amorphous SiO2 with 4.1 OH groups per square nanometer, reaction O-H* + SiMe2(NMe2)2 → O-SiMe2(NMe2)* + HNMe2 (first ligand exchange), 1.45 nm² slab cell
functional: r2SCAN+rVV10
remark: not checked against measurements; one patch of a glass that a learned potential made
adsorption energy prior to reaction, negative for binding: -1.30 eV
energy of reaction from isolated reactants to isolated products, at the best site identified: -1.47 eV

Si(001)-2x1:Cl, reaction GeH2(g) + Cl* → GeH2Cl* (insertion in a surface bond) at a surface Ge atom next to Ge, 2.36 nm² slab cell
functional: RPBE//r2SCAN+rVV10
remark: not checked against measurements
adsorption energy prior to reaction, negative for binding: 0.19 eV
reaction energy with the separated reactants as the zero of energy, to the product: -1.60 eV

H-passivated Ge(110), reaction SnCl2(g) + H* → SnHCl2* (insertion in a surface bond) at a surface Ge atom, 1.36 nm² slab cell
functional: HSE06-D3(BJ)//r2SCAN+rVV10
remark: not checked against measurements
adsorption energy prior to reaction, negative for binding: -0.80 eV
reaction energy with the separated reactants as the zero of energy, to the product: -0.86 eV

hydrogen-passivated (2×1) reconstruction of the silicon (001) surface, outside the reaction site, reaction Ga(C2H5)3(g) → Ga(C2H5)2* + C2H5* (dissociative adsorption) at the two atoms of one dimer (bare Si and bare Si), 2.36 nm² slab cell
functional: rev-vdW-DF2//r2SCAN+rVV10
remark: not checked against measurements
adsorption energy prior to reaction, negative for binding: -1.09 eV
reaction energy with the separated reactants as the zero of energy, to the product: -2.94 eV